α-cristobalite SiO2(101) with 4.9 single silanols per nm², band of the O-H stretch of weakly hydrogen-bonded OH bonded to La and Si (mixed with the O-H stretch of weakly hydrogen-bonded OH bonded to Si; one mode per cell) at the reacting site after the step La-O-H* + Hf(NMe2)4 → La-O-Hf(NMe2)3* + HNMe2 (earlier: LaCp3 binds at O-H and loses Cp as CpH, then H2O replaces the grafted group's Cp with OH, releasing CpH (twice)), 1.6 nm² cell by rev-vdW-DF2 (remark: other bonds also changed, which the equation doesn't show; the product may have lower forms) → average interatomic distance in the bonds that stretch 0.982 angstrom